Computed values

We ran r2SCAN on Zn$_2$Be$_{11}$S$_{12}$ (#15) and found that its magnetic moment per atom is 0.00 μ_B/atom.

We ran r2SCAN on the (310) surface of Sc3Os4Sn (Im-3m) and found that its surface energy per unit area is 2.06 J/m^2.

We ran isotropic Eliashberg theory in r2SCAN on SrCa$_3$Al$_3$Si$_5$ (#156) and found that its superconducting critical temperature T$_c$ from the isotropic Eliashberg equations is 2.3 K.

We ran r2SCAN+rVV10 on WBSe$_3$ (#164) and found that its rigidity modulus is 38 GPa and its elastic modulus is 92 GPa.

We ran r2SCAN on TiNb$_2$Mo (#216) and found that its magnetic moment per atom is 0.00 μ_B/atom.

When DyPaNi2B8 (Imm2) is calculated with r2SCAN, the highest Γ-point phonon frequency without LO–TO splitting is 1140 cm-1, the lowest optic-mode frequency ω$_{opt}$,min is 112 cm-1 and the r.m.s. frequency √⟨ω²⟩ of the vibrational modes is 549 cm-1.

We ran r2SCAN on La$_6$MgIn (#123) and found that its rigidity modulus is 20 GPa and its elastic modulus is 50 GPa.

When K$_2$Cu$_2$(SeO$_3$)$_3$ (#14) is calculated with r2SCAN+U, the cell volume per atom is 14.5 A^3/atom.

When ScAsS$_3$ (#62) is calculated with r2SCAN+rVV10, the cell volume per atom is 22.3 A^3/atom.

We ran r2SCAN+U on PbBiMnO4 (Pc) (remark: without scattering by spins) and found that its lattice thermal conductivity along the a axis at 300 K from the Boltzmann transport equation with r2SCAN+U is 1.05 W m⁻¹ K⁻¹, its r2SCAN+U phonon thermal conductivity in the b direction at 300 K from the Boltzmann transport equation is 0.58 W m⁻¹ K⁻¹, its c-axis lattice thermal conductivity at 300 K from the Boltzmann transport equation with r2SCAN+U is 0.64 W m⁻¹ K⁻¹, its largest principal value of the r2SCAN+U BTE lattice thermal conductivity tensor at 300 K is 1.06 W m⁻¹ K⁻¹ and its r2SCAN+U BTE mean phonon thermal conductivity at 300 K neglecting phonon-isotope scattering is 0.76 W m⁻¹ K⁻¹.

We ran r2SCAN+rVV10 on K$_3$Ti$_3$Bi$_5$Te (#187) and found that its mass density is 6.30 g/cm^3, its energy above the convex hull of competing phases is 34 meV atom⁻¹, its crystal binding energy relative to isolated atoms is 3.24 eV per atom and its DOS(E$_F$) is 0.36 per eV per atom.

When Y$_2$MnCo$_3$ (#166) (double counting: fixed, bands: r2scan, kelvin: 600) is calculated with r2SCAN+DMFT at 600 K with a fixed double counting, the relative change in ρ at one-tenth of the assumed scattering rate is 18 %, the S²σ (paramagnetic, DMFT, T = 600 K) is 0.0 μW/(cm K²) and the paramagnetic DMFT electronic thermal conductivity at 600 K is 12.4 W m⁻¹ K⁻¹.

When Rh11VO18 (P-3) is calculated with r2SCAN+U, the magnetic moment per atom is 0.00 μ_B/atom.

When KLi$_2$Ba$_3$Cu$_2$Po$_2$Te$_6$ (#35) (wavelength: 633, thickness: 10) is calculated with r2SCAN, for the best-conducting or the mean polarisation, the ħω_p of the lowest plasmon (most conductive polarisation or polarisation average) is 2.03 eV.

We ran r2SCAN on TiTaN3 (R-3) and found that its cell volume per atom is 11.0 A^3/atom.

We ran r2SCAN on SnP$_2$O$_6$ (#148) and found that its mass density is 3.84 g/cm^3, its energy above the convex hull of competing phases is 45 meV atom⁻¹ and its crystal binding energy relative to isolated atoms is 5.10 eV per atom. As measured, SnP2O6 (amorphous) has a density of 3.38 g/cm³ (296 K).

When In$_4$SnS$_4$ (#205) is calculated with HSEsol, the computed VBM–CBM gap is 2.18 eV.

When LiBe (#227) is calculated with r2SCAN, the 300 K resistivity of 8-nm-wide square nanowires calculated with the r²SCAN functional is 15.4 uOhm cm.

When BiSiS3 (R-3) is calculated with optB86b-vdW, the mass density is 4.56 g/cm^3 and the energy above the convex hull of competing phases is 30 meV atom⁻¹.

When Ag$_3$SO$_4$ (#164) is calculated with r2SCAN, the mass density is 5.77 g/cm^3 and the crystal binding energy relative to isolated atoms is 3.68 eV per atom.

When a (100) slab of HgGa$_2$SiAs$_4$ (#82) is calculated with r2SCAN, the IP is 5.12 eV.

We ran r2SCAN on InGaVO$_4$ (#160) and found that its rigidity modulus is 57 GPa and its elastic modulus is 155 GPa.

We ran r2SCAN on a (311) slab of BeAl$_2$S$_4$ (#227) and found that its surface energy per unit area is 0.68 J/m^2.

We ran the Boltzmann equation for a metal (r2SCAN, scaled by Ziman's formula, with PBEsol's spin-orbit correction) on Mg$_2$PtAg (#225) (spin-orbit: if heavy) and found that its Ziman resistivity ρ$_e$-ph at T = 77 K (r²SCAN plus SOC correction, if any) is 1.07 uOhm cm.

When HfTa$_2$Fe$_3$Sb$_3$ (#44) is calculated with r2SCAN, the enthalpy of formation is -0.22 eV per atom.

We ran r2SCAN+rVV10 on In$_3$GaSeS$_3$ (#11) and found that its cell volume per atom is 23.8 A^3/atom.

We ran r2SCAN on SnBi2Sb2 (P-3m1) and found that its bulk elastic modulus is 31 GPa.

When NbMnFe2Co4 (I4/mmm) is calculated with r2SCAN, the mass density is 8.30 g/cm^3, the energy above the convex hull of competing phases is 93 meV atom⁻¹, the crystal binding energy relative to isolated atoms is 4.87 eV per atom and the DOS(E$_F$) is 0.41 per eV per atom.

We ran r2SCAN on a (100) slab of Ba$_6$CeO$_8$ (#225) and found that its surface energy per unit area is 0.46 J/m^2.

We ran r2SCAN+rVV10 on KGe$_2$Si$_5$Sb (#160) and found that its mass density is 3.44 g/cm^3, its energy above the convex hull of competing phases is 111 meV atom⁻¹, its crystal binding energy relative to isolated atoms is 4.01 eV per atom and its DOS(E$_F$) is 0.14 per eV per atom.

When AlSbSe (#6) is calculated with r2SCAN+rVV10, the bulk elastic modulus is 24 GPa.

We ran r2SCAN on Ta$_4$CoSi (#65) and found that its cell volume per atom is 15.7 A^3/atom.